At the B3LYP-D4/C-PCM with no outer waters level, aqueous-phase [WO2(C2H4NO2)(OH)2]− (distorted octahedral, singlet, ligand bound by 1 amine N and 1 carboxyl O; ligand, in any protonation state: glycinate) shows a bond distance between the tungsten centre and the carboxyl O donor atom of 2.187 Å, a bond distance between the tungsten centre and the ligand's amine N atom of 2.388 Å, a shortest bond length from W to oxo of 1.746 Å, a longest bond length from W to oxo of 1.755 Å and a d(W–OH) of 1.965 Å.